With r2SCAN meta-GGA, we obtain for BaHgF4 (C2/m) a net magnetic moment of 0.00 μB per atom.
Calculations on Ta9O21(AsO4) (I-4) with an optimally tuned hybrid (PBE-based) yield a tuned share of exact exchange at short range of 24.5 % and a spread of the Wannier function that it's tuned on of 1.18 Å².
Calculations on Mg2HfNi2 (I4mm) with r2SCAN meta-GGA yield a volume of 16.5 Å³ per atom.
Calculations on Lu4Pd3 (I-43d) with r2SCAN meta-GGA yield a formation energy of -0.76 eV per atom.
Calculations on Si: the Si(001) surface with 1 F, 1 Si and 1 H added, structure b881d2 with PBEsol yield an energy from the start of -0.60 eV.
Calculations on LiGaGeO4 (P4122) with r²SCAN+rVV10, averaged at 300 K yield a mean hole mass of 4.56 mₑ.
Calculations on rocksalt HgTe with DFT (PBE) yield a density of 9.41 g/cm³, an energy above competing phases of 154 meV/atom, a cohesive energy of 1.31 eV/atom and a states at Fermi level of 0.67 per eV per atom. Measurements on HgTe (F-43m) find a density of 8.1 g/cm³ and a cohesive energy of 295 kJ/mol (heats of formation).
Calculations on Th2Ge2Te (I4/mmm) with r²SCAN+rVV10 yield a density of 8.56 g/cm³, an energy above competing phases of 119 meV/atom, a cohesive energy of 5.63 eV/atom and a states at Fermi level of 0.25 per eV per atom.